Relaxed structures from a DFT study of the gas-phase addition WO2Cl2 + SiH3N(CH3)2 → WO(N(CH3)2)(SiH3O)Cl2

They can include metastable forms and fragments. Learned potentials proposed many of the starting structures.

A free molecule (2 C, 2 Cl, 9 H, 1 N, 2 O, 1 Si and 1 W atoms, singlet), relaxed in ωB97X-D3(BJ):
18
pbc="F F F"
W -0.617 0.891 -0.12
C 1.472 -0.937 0.634
H 0.594 -1.573 0.437
H 1.815 -1.142 1.662
H 2.261 -1.214 -0.086
N 1.134 0.467 0.49
C 2.233 1.386 0.741
H 1.893 2.423 0.639
H 3.046 1.201 0.018
H 2.623 1.232 1.761
Cl -1.432 0.324 2.001
Cl 0.084 0.161 -2.246
O -0.613 2.561 -0.19
O -2.308 0.28 -0.718
Si -2.915 -1.185 -1.164
H -1.968 -2.248 -0.724
H -3.076 -1.242 -2.636
H -4.224 -1.386 -0.498
